Simulation summary

Formula; Symmetry; Theory; V/N [Å³ per atom]
IrAsTe; Pmn21; GGA-PBEsol; 20.3
Zr6C3N; C2; HSE; 15.3